Simulation summary

[HSE] Rb2ZrClI2Br3 (space group Fmm2): mean distance from I to its nearest neighbour = 2.890 Å
[r²SCAN] BaAgI3 (space group C2/m): mean distance from I to its nearest neighbour = 2.851 Å
[r²SCAN] Cl3Cs2IMg (space group #71): mean distance from I to its nearest neighbour = 2.876 Å
[HSE] Cl3I3In2KY (space group #1): mean distance from I to its nearest neighbour = 3.056 Å
[r²SCAN] Br3H2ITl2 (space group #42): mean distance from I to its nearest neighbour = 2.051 Å
[r2SCAN+D3(BJ)] Br3IORbTa (space group #1): mean distance from I to its nearest neighbour = 2.751 Å
[HSE] BrI2InSn (space group #8): mean distance from I to its nearest neighbour = 3.152 Å, mean distance from Br to its nearest neighbour = 2.858 Å
[HSE06+D3] BrCl4Hf2I3 (space group #1): mean distance from I to its nearest neighbour = 2.674 Å